DFT results

| crystal | symmetry | case | method | remark | result |
|---|---|---|---|---|---|
| Hf2MoPd | Fm-3m | (110) surface, 11.5 Å film | WC | - | electronic DOS in a window of about ±0.2 eV centered on the Fermi energy 0.747 states/eV per atom |
| Ti2TaNb8 (110) surface | C2/m, monoclinic | thickness t = 8.6 Å | PBEsol | - | electronic DOS in a window of about ±0.2 eV centered on the Fermi energy 1.440 states/eV per atom |
| MnRuNiGa | F-43m, cubic | - | HSE06 | - | electronic DOS in a window of about ±0.2 eV centered on the Fermi energy 0.321 states/eV per atom; spin polarisation of the electronic states near the Fermi level 40.06 %; maximum site-projected spin moment 3.924 Bohr magnetons |
| Sc3AgAl3Ge2 (10-10) surface | P-62m, hexagonal | thickness t = 11.7 Å | PBEsol | - | electronic DOS in a window of about ±0.2 eV centered on the Fermi energy 0.524 states/eV per atom |
| Ti5Zn2Al | I4/mmm, tetragonal | - | r2SCAN | - | electronic DOS in a window of about ±0.2 eV centered on the Fermi energy 0.983 states/eV per atom |
| TaAu | - | slab cut parallel to the (101) plane, approximately 8 Å thick, {221} in cubic notation, with mercury replacing the outermost gold | WC | - | electronic DOS in a window of about ±0.2 eV centered on the Fermi energy 0.719 states/eV per atom |
| Ca2PtAu (110) surface | P4/mmm, tetragonal | thickness t = 12.4 Å | optB88-vdW | doubtful | electronic DOS in a window of about ±0.2 eV centered on the Fermi energy 0.443 states/eV per atom |
| Hf6Sn2Ge | - | slab cut parallel to the (10-10) plane, thickness ≈ 13 Å, indices referred to the ordered cell, Pb substituted for the outermost Sn | r2SCAN | - | electronic DOS in a window of about ±0.2 eV centered on the Fermi energy 0.759 states/eV per atom |
| AgCu2Sn4 | - | slab cut parallel to the (10-11) plane, thickness ≈ 7 Å, indices referred to the ordered cell, Al substituted for the outermost Sn | optPBE-vdW | - | electronic DOS in a window of about ±0.2 eV centered on the Fermi energy 0.356 states/eV per atom |
| Zr2AuC | Cmcm | (100) surface, 8.1 Å film | HISS | - | electronic DOS in a window of about ±0.2 eV centered on the Fermi energy 0.462 states/eV per atom |
| Ti3Au5 | P4/mmm | (110) surface, 4.8 Å film | PBEsol | - | electronic DOS in a window of about ±0.2 eV centered on the Fermi energy 1.000 states/eV per atom; spin polarisation of the electronic states near the Fermi level 19.67 %; maximum site-projected spin moment 0.806 Bohr magnetons |
| LaY2ScIn4 (11-20) surface | R-3m, rhombohedral | thickness t = 13.1 Å | vdW-DF3-opt1 | - | electronic DOS in a window of about ±0.2 eV centered on the Fermi energy 0.895 states/eV per atom |